orthorhombic TiNb<sub>5</sub>NiPt (Pmm2), (100) biaxial strain, ε = -0.75% by MACE-MPA-0 (machine-learned potential) -> E(ε) − E(0) 2.225 meV per atom, avg. in-plane stress (+ = tension) -2.872 GPa
tetragonal CoNi<sub>6</sub>Sb (P4/mmm), (110) biaxial strain, ε = -0.5% by PET-OMat-S (machine-learned potential) -> E(ε) − E(0) 0.517 meV per atom, avg. in-plane stress (+ = tension) -1.407 GPa
rhombohedral Hf<sub>2</sub>Zr<sub>2</sub>N<sub>3</sub> (R3m), ε_[0001] = +1.6%, uniaxial by PET-MAD-S 1.6 (machine-learned potential) -> E(ε) − E(0) 3.137 meV per atom, σ<sub>uniaxial</sub> (tensile > 0) 4.680 GPa
tetragonal Sr<sub>2</sub>Pt<sub>4</sub>Si<sub>3</sub> (I-4m2), (100) biaxial strain, ε = -1% by MACE-MPA-0 (machine-learned potential) -> E(ε) − E(0) 2.219 meV per atom, avg. in-plane stress (+ = tension) -1.823 GPa
HfTa2C (Cmmm), +1% uniaxial strain along [100] by PET-MAD-S 1.6 (machine-learned potential) -> E(ε) − E(0) 1.206 meV per atom, σ<sub>uniaxial</sub> (tensile > 0) 2.478 GPa
PdInF6 (P-1), -2.4% uniaxial strain along [100] by r2SCAN meta-GGA -> E(ε) − E(0) 1.180 meV per atom, σ<sub>uniaxial</sub> (tensile > 0) -0.675 GPa
Bi2GeO5 (Cmc21), -1.2% uniaxial strain along [010] by MACE-MPA-0 (machine-learned potential) -> E(ε) − E(0) 0.652 meV per atom, σ<sub>uniaxial</sub> (tensile > 0) -1.142 GPa
trigonal Ni<sub>2</sub>In<sub>3</sub> (P-3m1), ε_[0001] = +2.4%, uniaxial by r2SCAN meta-GGA (remark: doubtful) -> E(ε) − E(0) 5.219 meV per atom
TiMo4 (C2/m), +1% biaxial strain in the (010) plane by SevenNet-l3i5 (machine-learned potential) -> E(ε) − E(0) 1.965 meV per atom, avg. in-plane stress (+ = tension) 1.975 GPa
monoclinic ReAu<sub>3</sub>Cu (C2/c), (100) biaxial strain, ε = -2% by MACE-MPA-0 (machine-learned potential) -> E(ε) − E(0) 11.39 meV per atom, avg. in-plane stress (+ = tension) -5.941 GPa
hexagonal Co<sub>7</sub>Pd (P-6m2), (10-10) biaxial strain, ε = +1% by MACE-MPA-0 (machine-learned potential) -> E(ε) − E(0) 2.451 meV per atom, avg. in-plane stress (+ = tension) 3.342 GPa
tetragonal Ca<sub>3</sub>ScAu<sub>4</sub> (P4/mmm), (001) biaxial strain, ε<sub>∥</sub> = -4.5%, ε<sub>⊥</sub> = 0 by DFT (PBEsol) (remark: doubtful) -> E(ε) − E(0) 45.94 meV per atom
monoclinic Ti<sub>2</sub>CdI<sub>4</sub> (C2/m), (001) biaxial strain, ε = +1.6% by r2SCAN meta-GGA -> E(ε) − E(0) 1.452 meV per atom, avg. in-plane stress (+ = tension) 0.505 GPa
B11 TiCu, +2.25% [110]/[001] shear strain by PET-MAD-S 1.6 (machine-learned potential) -> E(ε) − E(0) 2.072 meV per atom, tangential stress 2.072 GPa
Ba3CoNb2O9 (P-3m1), +6.75% shear strain between [0001] and [11-20] by PET-OMat-S (machine-learned potential) -> E(ε) − E(0) 10.87 meV per atom, tangential stress 3.705 GPa
tetragonal HfAu<sub>5</sub>Zn<sub>4</sub> (P4/mmm), (001) biaxial strain, ε = +2% by r2SCAN meta-GGA (remark: doubtful) -> E(ε) − E(0) 3.168 meV per atom
tetragonal MgSn<sub>3</sub>O<sub>4</sub> (I4mm), +2.4% [110]/[001] shear strain by SevenNet-0+D3(BJ) (machine-learned potential) -> E(ε) − E(0) 0.064 meV per atom, tangential stress 0.052 GPa
Nb3MoRu2 (P4/mmm), +1.5% uniaxial strain along [001], other dimensions held by PET-OMAD-S (machine-learned potential) -> E(ε) − E(0) 3.715 meV per atom, σ<sub>uniaxial</sub> (tensile > 0) 4.985 GPa
tetragonal Mn<sub>3</sub>CoNi<sub>4</sub> (P4/mmm), (001) biaxial strain, ε = +3% by DFT (PBEsol) (remark: doubtful) -> E(ε) − E(0) 14.06 meV per atom
cubic perovskite KNbO<sub>3</sub>, ε_[001] = -0.5%, uniaxial by DFT-LDA -> E(ε) − E(0) 0.420 meV per atom, σ<sub>uniaxial</sub> (tensile > 0) -2.196 GPa
monoclinic Ba<sub>3</sub>SrCu<sub>4</sub>O<sub>8</sub> (Cm), (010) biaxial strain, ε = +3% by DFT (PBEsol) (remark: doubtful) -> E(ε) − E(0) 13.69 meV per atom
tetragonal Hg<sub>3</sub>Zn<sub>2</sub>S<sub>5</sub> (I-4m2), ε_[001] = -0.5%, uniaxial by Stillinger-Weber (force field) -> E(ε) − E(0) 0.101 meV per atom, σ<sub>uniaxial</sub> (tensile > 0) -0.279 GPa
monoclinic Sr<sub>2</sub>Zn<sub>2</sub>As<sub>3</sub> (C2/m), (001) biaxial strain, ε = -3.6% by r2SCAN meta-GGA -> E(ε) − E(0) 24.57 meV per atom, avg. in-plane stress (+ = tension) -4.663 GPa
monoclinic Pb<sub>6</sub>CdSnSe<sub>8</sub> (P2/m), ε_[100] = -1%, uniaxial by PET-OMAD-S (machine-learned potential) -> E(ε) − E(0) 0.325 meV per atom, σ<sub>uniaxial</sub> (tensile > 0) -0.370 GPa